Computed values

- Rh3ReAs4 (space group Pm): MS-PBEl formation energy -0.4 eV/atom
- Cd7S2Se2Te3 (space group R3m): r2SCAN-L (remark: doubtful: it includes the strain energy of another functional's geometry) formation energy -0.6 eV/atom
- ordered ZrSi0.5Ge1.5 (space group C2): PET-OMAD-S (machine-learned potential) volume 17 Å³/atom
- HfIrIn5 (space group P4/mmm): r2SCAN+rVV10 volume 21 Å³/atom